Crystal & Symmetry & Case & Functional & Remark & Result \\
\hline
methylated amorphous SiO2 (a model of SiOCH), with 2.8 Si-CH3 and 1.4 OH per nm², carrying the product of O-H* + Ru(dmbd)(CO)3 → O-Ru(CO)3(dmbd·H)* & - & H2 adsorbed, 1.45 nm² cell & rev-vdW-DF2//r2SCAN+rVV10 & not checked against measurements; one patch of a glass that a learned potential made; the slab may have a lower form & adsorption energy of the intact molecule, negative when bound -0.08 eV \\
Ru(0001) + 4.0 H/nm² (adsorbed on the bare surface) & - & 0.76 nm² cell & r2SCAN+rVV10 & - & average net Bader charge of H adatoms in fcc hollows, each bound to 3 Ru -0.29 e; d$_{avg}$(H–Ru) for fcc-hollow H adatoms each bound to 3 Ru 1.895 Å \\
the gas-phase dissociative ionization e⁻ + IrCl(PF3)2 → Ir(PF3)2 + Cl⁺ + 2 e⁻ & - & - & r2SCAN-D4//ωB97X-D3(BJ) & not checked against measurements & 0 K thermochemical limit for the reaction 17.61 eV \\
AlN(10-10), with one NH2 on each top Al and one H on each top N & - & Cl atom (in AlClH2N; bonded to Al; accepting 2 H bonds from N) of the adsorbed product of the step N-AlMeCl* + NH3 → N-AlCl(NH2)* + CH4 (earlier: AlMe2Cl monomer binds at N-H and loses Me as CH4), coverage 1.08 per nm² & PBEsol ΔSCF on r2SCAN+rVV10 geometries & its lab check passed, but had no case like this; the product may have lower forms & Cl 2p3/2 core-level binding energy (CLBE, from the surface's pre-adsorption vacuum level, aligned to one measured peak) 203.34 eV \\
CH$_3$CCC(CH$_3$)O* → CH$_3$CCCCH$_3$* + O* on the Al-terminated RuAl(100) surface & - & - & r2SCAN+rVV10//rev-vdW-DF2 & not checked against measurements & Δ$_r$E for separately adsorbed species -0.10 eV \\
epitaxial Re strained to the in-plane lattice of Nb(100) & - & 3 monolayers & r2SCAN+rVV10 & - & Φ 4.42 eV; shortest distance between the first layer and substrate Nb atoms 2.76 Å; net atomic charge from Bader analysis, per first-layer atom -0.61 e; magnitude of the Hirshfeld spin moment per top-layer atom 0.00 μB; E$_d$ − E$_F$ of the surface layer -0.95 eV \\
reaction Mo(N(CH3)2)2* + O* → Mo(CH3NCH2)(N(CH3)2)* + OH* on Mo(321) & - & - & harmonic transition-state theory on optB88-vdW//rev-vdW-DF2 & the same calculation in rev-vdW-DF2 missed its lab check on barriers & lg(k$_f$/s⁻¹) at 200 °C, site-normalised, unit coverages 1.0; lg(k$_f$/s⁻¹) at 300 °C, site-normalised, unit coverages 3.0; lg(k$_f$/s⁻¹) at 400 °C, site-normalised, unit coverages 4.4; log₁₀(k_−1/s⁻¹), reverse step, per site with θ = 1 for each reacting adsorbate, T = 300 °C 2.4 \\
a free-standing (-101) film of 8 cation layers cut from monoclinic (P21/c) Hf0.5Zr0.5O2 & - & Hf and Zr in alternate planes, with 1 H2O taken up on each face per 35 Å² cell & r2SCAN on r2SCAN+rVV10 geometries & not checked against measurements & E − E$_{ref}$ (ref.: bulk monoclinic P21/c with isolated H$_2$O at 0 K) 192.9 meV per cation \\
the gas-phase dissociative electron attachment e⁻ + InMe(OMe) → InMe + OCH3⁻ & - & - & CCSD(T)//ωB97X-D3(BJ) & not checked against measurements & 0 K thermochemical limit for the reaction 0.32 eV \\
Li$_2$MgIn & Fm$\bar{3}$m & - & HSE06 & not checked against measurements & product of bulk resistivity and electron mean free path, ρ₀λ, for constant mean free path 11.6 ×10⁻¹⁶ Ω m² \\
baddeleyite-type hafnium oxide & - & substitutional Co impurity at the Hf site, charge -2, spin 3/2, about C1 symmetry, nucleus: Co with 6 O at 2.06 to 2.29 Å, part of the defect and with the most spin & HSE06 & transition-metal guests' couplings missed their lab check; the orbital term is left out, and may be large & smallest-magnitude principal value of the ⁵⁹Co hyperfine tensor -144 MHz; principal component of A(⁵⁹Co) with intermediate magnitude -178 MHz; largest-magnitude principal value of the ⁵⁹Co hyperfine tensor -205 MHz; core contribution to the ⁵⁹Co Fermi-contact hyperfine constant -238 MHz \\
gas-phase dissociation SiMe3I → SiMe3 + I & - & - & B2GP-PLYP-D3(BJ)//ωB97X-D3(BJ) & not checked against measurements & bond cleavage energy at 0 K 3.51 eV \\
otherwise H-passivated Ge(110) surface & - & reaction Ge2H6(g) → GeH3* + GeH3* (dissociative adsorption) at two bonded surface atoms (bare Ge and bare Ge), 1.36 nm² cell & RPBE//r2SCAN+rVV10 & r2SCAN+rVV10 missed its lab check on barriers & transition-state energy relative to the adsorbed state 0.90 eV; TS energy vs. separated reactants 1.11 eV; effective energy barrier (largest climb from any state to any later state on the path) 1.11 eV \\
the reaction H2O* + O* → 2 OH* on Al/Co-terminated CoAl(110) & - & - & harmonic transition-state theory on rev-vdW-DF2 & this method missed its lab check on barriers & log₁₀(k_−1/s⁻¹), reverse step, per site with θ = 1 for each reacting adsorbate, T = 300 °C 9.9 \\
gas-phase reaction Zn(CF3)2 → Zn(CF3) + CF3 & - & - & ωB97M-V//PBE0-D3(BJ) & this method missed its lab check & bond dissociation enthalpy at 298 K 300.5 kJ mol⁻¹; Δ$_r$G (298 K, 1 bar) 248 kJ mol⁻¹; Δ$_r$G (500 K, 1 bar) 210 kJ mol⁻¹; Δ$_r$G (700 K, 1 bar) 172 kJ mol⁻¹ \\
Cu in place of one Ru atom 2.2 Å below the Ru/Si-terminated CsCl-type RuSi(110) surface & - & - & RPBE on rescaled rev-vdW-DF2 geometries & the same calculation in rev-vdW-DF2 missed its lab check on pure metals & reaction energy ΔE for host + Cu(s) → Cu-substituted host + Ru(s) 1.65 eV; energy of segregation from the corresponding site 4.2 Å deep to this site (negative if favorable) -0.52 eV \\
acetylacetone (enol) adsorbed on bare β-Mo2N(001) & - & coverage 0.69 per nm², intact & r2SCAN+rVV10 & the surface is metastable, as it has a lower form & length of the shortest adsorbate-to-surface C-Mo bond 2.25 Å; length of the shortest adsorbate-to-surface O-Mo bond 2.07 Å; maximum adsorption-induced C–O bond length change 0.174 Å; largest adsorption-induced change in C-C bond length 0.102 Å; maximum adsorption-induced O–H bond length change -0.025 Å \\
gas-phase reaction P(iPr)3 → P(iPr)2 + iPr & - & - & PBE0-D3(BJ) & - & bond dissociation enthalpy at 298 K 260.1 kJ mol⁻¹; entropy of reaction, ΔS$_{rxn}$ (T = 298 K, P = 1 bar) 211 J/(mol K) \\
TiAl$_3$ (titanium trialuminide) & I4/mmm & $\mathrm{Cl_{i}}$ diffusion & PBEsol on rescaled r2SCAN geometries & not checked against measurements & migration energy for three-dimensional diffusion excluding zero-point energy 0.65 eV; activation energy for three-dimensional migration including r2SCAN zero-point energy 0.63 eV \\
N at the coincidence interface of Rh(111) with N-terminated WC-type TaN(0001) & - & most stable interstitial site, one solute atom per 1.00 nm², matched at 16:13 surface cells, rotated by 13.9°, TaN strained by 1.5% and 1.5% & r2SCAN & not checked against measurements; an idealized interface, with no sites tried inside the TaN & solute binding energy relative to an interstitial site in bulk Rh, negative if bound -0.09 eV \\
gaseous InPhCl2 & - & name: dichloro(phenyl)indium & B2GP-PLYP-D3(BJ)//ωB97X-D3(BJ) & not checked against measurements & vertical ionisation energy (VIE) 9.72 eV; IE_ad 9.38 eV; vertical EA 0.36 eV; adiabatic electron affinity 1.71 eV; anion vertical detachment energy 2.74 eV \\
Ir(CO)$_3$* → Ir(CO)$_2$* + CO* on Al/Ir-terminated IrAl(110) & - & - & RPBE//rev-vdW-DF2 & this method puts whole depositions too far uphill & Δ$_r$E for separately adsorbed species -0.68 eV \\
pair of neutral Al and Bi atoms in vacuum & - & lowest electronic state found, relative to the separate atoms & scalar-relativistic PBE0 & not checked against measurements; lacks spin-orbit coupling, which matters here & energy relative to the separated atoms at R = 1.6 Å 11.40 eV; energy relative to the separated atoms at R = 1.8 Å 4.220 eV; energy relative to the separated atoms at R = 2 Å 0.866 eV; energy relative to the separated atoms at R = 2.2 Å -0.771 eV; energy relative to the separated atoms at R = 2.4 Å -1.520 eV \\
the gas-phase reaction LuEt3 → LuHEt2 + C2H4 & - & - & transition-state theory on ωB97M-V//PBE0-D3(BJ) & not checked against measurements; the saddle lies below the separated products & log10 of the first-order rate coefficient at the high-pressure limit, in s⁻¹, at 200 °C 4.1; log10 of the first-order rate coefficient at the high-pressure limit, in s⁻¹, at 300 °C 5.6; log10 of the first-order rate coefficient at the high-pressure limit, in s⁻¹, at 400 °C 6.7 \\